{"formula": "Cs₂RbOCl", "sg": "Cmcm", "case": "P_O center, 1 out of 6", "xc": "r2SCAN", "total spin magnetic moment of the cell [μ_B]": 1}
{"formula": "Pt2AuAg8", "sg": "C2/m", "case": "(001) surface, 6.1 Å film", "xc": "optB88-vdW", "vacuum work function [eV]": 4.9}
{"formula": "(1 1 0)-oriented Pd₃Se₄ surface", "sg": "C2/m", "case": "slab thickness = 10.9 Å", "xc": "r2SCAN+D3(BJ)", "D(E) averaged from about 0.2 eV below to about 0.2 eV above EF [states/eV per atom]": 0.436}
{"formula": "Cs4SrCaMg2Bi4", "sg": "I-42m", "xc": "PET-MAD-S 1.6 (machine-learned potential)", "bulk elastic modulus [GPa]": 16}
{"formula": "Ti₄CrPd₃", "sg": "P4/mmm", "case": "v_Cr⁰ center, 32-atom supercell", "xc": "r2SCAN+rVV10", "D(E) averaged from about 0.4 eV below to about 0.4 eV above EF [states/eV per atom]": 1.107}
{"formula": "Ti2MnFe", "sg": "P4/mmm", "xc": "PBEsol", "longitudinal sound velocity vl (polycrystalline) [km/s]": 6.816, "transverse wave speed cT in a polycrystalline solid [km/s]": 3.592, "Debye characteristic temperature from elastic data [K]": 514.2}
{"formula": "SnGe₅Se₅Te", "sg": "P3m1", "case": "v_Te⁰ center, 48-atom supercell, elemental reference states", "xc": "AM05", "remark": "doubtful: it includes the strain energy of another functional's geometry", "formation energy [eV]": 2.0}
{"formula": "RuPSe", "sg": "P2₁/c", "xc": "LDA", "remark": "doubtful: it includes the strain energy of another functional's geometry", "formation enthalpy [eV/atom]": -0.5}
{"formula": "MgYPd₂", "sg": "P4/mmm", "case": "Ag_Mg center, 1 out of 8", "xc": "PBEsol", "D(E) averaged from about 0.4 eV below to about 0.4 eV above EF [states/eV per atom]": 0.405}
{"formula": "Hf2Se3Te", "sg": "Pm", "xc": "r2SCAN+D3(BJ)", "V/N [Å³ per atom]": 27}
{"formula": "Sr₃PtPd₈", "sg": "C2/m", "case": "Pt_Pd⁰ center (6-fold site), 36-atom supercell, elemental reference states", "xc": "MACE-MPA-0 (machine-learned potential)", "formation energy [eV]": -0.1}
{"formula": "(0 0 1)-oriented SrLaAu₃ surface", "sg": "Cmcm", "case": "slab thickness = 9.1 Å", "xc": "r2SCAN+SOC", "vacuum work function [eV]": 3.2}